Calculated properties

r2SCAN+rVV10 predicts that a randomly mixed alloy of Zr0.121Sn0.879Se2 (space group P-3m1) has a mean Sn–Se NN distance of 2.71 Å and a mean Zr–Se NN distance of 2.72 Å.